First-principles data

We ran r2SCAN meta-GGA on a neutral K vacancy in KAlO2 (potassium aluminate) (space group I-42d) and found that its energy of a vacancy of the least electronegative element is 4.00 eV and its change of the net moment by a vacancy is 0.00 μB.